First-principles data

We ran DFT-r2SCAN on Na$_{2}$PtF$_{6}$ (space group #150) and found that its highest longitudinal-optic (LO) polar mode frequency is 618 cm⁻¹. We ran r²SCAN and r²SCAN+rVV10 on Ba$_{2}$OSe (space group #129) and found that its highest longitudinal-optic (LO) polar mode frequency is 457 cm⁻¹. When CaNbF$_{6}$ (space group #2) is calculated with r²SCAN and HSE06, the highest longitudinal-optic (LO) polar mode frequency is 656 cm⁻¹. We ran DFT-r2SCAN on CaScO(BO$_{3}$) (space group #62) and found that its highest longitudinal-optic (LO) polar mode frequency is 1373 cm⁻¹.